Crystal; Method; Shortest bond from adsorbate Ir to surface Al [Å]; Shortest bond from adsorbate Ir to surface Ir [Å]; Shortest bond from adsorbate C to surface Ir [Å]; Shortest bond from adsorbate C to surface Al [Å]; Longest Ir-C bond length within the adsorbate [Å]; Longest C-C bond length within the adsorbate [Å]
Ir(cyclo[CCHCHCHCH])(CO)2 adsorbed on Al/Ir-terminated IrAl(110); rev-vdW-DF2; 2.45; 2.73; 2.06; 2.47; 2.07; 1.51